An ordered monolayer of the silanetriol C10H7F17O3Si (O-H* + R-Si(OH)3 → O-Si(OH)2R* + H2O, R = 1H,1H,2H,2H-perfluorodecyl) on Si(111), with one OH on each top Si atom was studied in r2SCAN+rVV10 on rev-vdW-DF2 geometries (remark: not checked against measurements; the silanes aren't cross-linked; a small difference, which magnifies errors), where its incremental reaction energy per added molecule (2.23 → 2.61 nm⁻², negative if exothermic) equals -1.7 eV and its incremental reaction energy per added molecule (2.61 → 3.13 nm⁻², negative if exothermic) equals -2.0 eV.
An ordered monolayer of the aminosilane C6H17NSi (O-H* + R-SiMe2(NMe2) → O-SiMe2R* + HNMe2, R = ethyl) on (0001) face of 4H-SiC fully covered with OH, one on each surface Si atom was studied in BEEF-vdW on rev-vdW-DF2 geometries (remark: not checked against measurements; on the hexagonally stacked one of this polytype's two terraces; a small difference, which magnifies errors), where its incremental reaction energy per added molecule (2.04 → 2.44 nm⁻², negative if exothermic) equals 1.8 eV and its incremental reaction energy per added molecule (2.44 → 3.05 nm⁻², negative if exothermic) equals -1.0 eV.
An ordered monolayer of the carboxylic acid C7H6O2 (R-COOH → RCOO* + H*, R = phenyl, H* on a surface anion) on bare TiO2(110) in the rutile structure was studied in rev-vdW-DF2 (remark: not checked against measurements; sensitive to the slab's thickness; a small difference, which magnifies errors), where its incremental reaction energy per added molecule (2.61 → 3.49 nm⁻², negative if exothermic) equals -1.6 eV.
Within BEEF-vdW on rev-vdW-DF2 geometries, an ordered monolayer of the amine C18H39N (R-NH2 → RNH2*, R = octadecyl) on bare SnO2(110) in the rutile structure (remark: not checked against measurements; sensitive to the slab's thickness; a small difference, which magnifies errors; at one density or more, not every molecule is bonded to the surface) is found to have an incremental reaction energy per added molecule (3.11 → 4.66 nm⁻², negative if exothermic) of -1.0 eV.
An ordered monolayer of the thiol C11H24S (R-SH → RS* + H*, R = undecyl, H* on a surface anion) on bare AlN(10-10) was studied in optB88-vdW on rev-vdW-DF2 geometries (remark: not checked against measurements; a small difference, which magnifies errors), where its incremental reaction energy per added molecule (2.59 → 3.24 nm⁻², negative if exothermic) equals -4.3 eV and its incremental reaction energy per added molecule (3.24 → 4.32 nm⁻², negative if exothermic) equals -4.2 eV.
An ordered monolayer of the thiol C12H26S (R-SH → RS* + ½ H2, R = dodecyl) on bare CoSi2(111), ending in a Si-Co-Si trilayer was studied in rev-vdW-DF2 (remark: not checked against measurements; a small difference, which magnifies errors), where its incremental reaction energy per added molecule (3.28 → 4.10 nm⁻², negative if exothermic) equals -2.1 eV and its incremental reaction energy per added molecule (4.10 → 5.47 nm⁻², negative if exothermic) equals 1.6 eV.
An ordered monolayer of the thiol C6HF5S (R-SH → RS* + ½ H2, R = pentafluorophenyl) on clean tungsten (110) surface was studied in r2SCAN+rVV10 on rev-vdW-DF2 geometries (remark: not checked against measurements; a small difference, which magnifies errors; at one density or more, a packing with broken molecules is lower, so the layer may not last), where its incremental reaction energy per added molecule (2.83 → 3.54 nm⁻², negative if exothermic) equals -2.6 eV and its incremental reaction energy per added molecule (3.54 → 4.04 nm⁻², negative if exothermic) equals -2.9 eV.
Within BEEF-vdW on rev-vdW-DF2 geometries, an ordered monolayer of the carboxylic acid C7H5F9O2 (R-COOH → RCOO* + ½ H2, R = 1H,1H,2H,2H-perfluorohexyl) on clean molybdenum (110) surface (remark: not checked against measurements; a small difference, which magnifies errors; at one density or more, a carboxylate has bent over, and binds through its carbon too) is found to have an incremental reaction energy per added molecule (2.38 → 2.86 nm⁻², negative if exothermic) of -1.8 eV and an incremental reaction energy per added molecule (2.86 → 3.58 nm⁻², negative if exothermic) of -2.3 eV.
Within optB88-vdW on rev-vdW-DF2 geometries, an ordered monolayer of the carboxylic acid C7H5F9O2 (R-COOH → RCOO* + ½ H2, R = 1H,1H,2H,2H-perfluorohexyl) on bare Cu(100) (remark: not checked against measurements; a small difference, which magnifies errors) is found to have an incremental reaction energy per added molecule (2.25 → 2.63 nm⁻², negative if exothermic) of -1.5 eV and an incremental reaction energy per added molecule (2.63 → 3.16 nm⁻², negative if exothermic) of -1.7 eV.
Within r2SCAN+rVV10 on rev-vdW-DF2 geometries, an ordered monolayer of the amine C12H27N (R-NH2 → RNH2*, R = dodecyl) on bare GeO2(110) in the rutile structure (remark: not checked against measurements; sensitive to the slab's thickness; a small difference, which magnifies errors) is found to have an incremental reaction energy per added molecule (2.80 → 3.74 nm⁻², negative if exothermic) of -1.7 eV.
An ordered monolayer of the amine C4H11N (R-NH2 → RNH2*, R = butyl) on bare monoclinic ZrO2(001) was studied in BEEF-vdW on rev-vdW-DF2 geometries (remark: not checked against measurements; the surface may rebuild to a lower form; a small difference, which magnifies errors; at one density or more, includes a rearrangement of the surface), where its incremental reaction energy per added molecule (2.48 → 3.73 nm⁻², negative if exothermic) equals -0.9 eV.
Within r2SCAN+rVV10 on rev-vdW-DF2 geometries, an ordered monolayer of the alkyne C8H6 (R-C≡CH → RCC* + ½ H2, R = phenyl) on clean iridium (111) surface (remark: not checked against measurements; a thicker slab probably binds a little more strongly; a small difference, which magnifies errors) is found to have an incremental reaction energy per added molecule (3.93 → 4.49 nm⁻², negative if exothermic) of -1.6 eV and an incremental reaction energy per added molecule (4.49 → 5.24 nm⁻², negative if exothermic) of -1.1 eV.
Within r2SCAN+rVV10 on rev-vdW-DF2 geometries, an ordered monolayer of the carboxylic acid C13H26O2 (R-COOH → RCOO* + ½ H2, R = dodecyl) on bare (110)-oriented RuAl surface (remark: not checked against measurements; r2SCAN+rVV10's magnetism here may be an artefact; a small difference, which magnifies errors) is found to have an incremental reaction energy per added molecule (3.19 → 3.99 nm⁻², negative if exothermic) of -2.5 eV and an incremental reaction energy per added molecule (3.99 → 5.32 nm⁻², negative if exothermic) of -2.7 eV.